* PuOF (P4/nmm), (101) surface, ending in OF over Pu, from the bulk band edges: hybrid DFT (HSE06) EA 1.2 eV
* CsP7 (Pbcm), (0 1 0) surface plane, top layer P, then 2 P, from the bulk band edges: r²SCAN+rVV10 EA 3.4 eV
* iodyl fluoride (P2_12_12_1), (0 0 1) surface plane, top layer O, then F, from the bulk band edges: r²SCAN+rVV10 EA 5.7 eV
* La4CuO7 (C2/m), (2 0 -1) surface plane, top layer O, then La, from the bulk band edges: DFT (r2SCAN) EA 3.0 eV